First-principles data

With r2SCAN, we obtain for Zn₃HfO₅ (Pc) a density of 7.25 g/cm³, an energy above competing phases of 33 meV/atom and a cohesive energy of 5.10 eV/atom. Calculations on Th3P4-type Th₃As₄ with r²SCAN+rVV10 yield a density of 9.47 g/cm³, an energy above competing phases of -120 meV/atom and a cohesive energy of 6.04 eV/atom.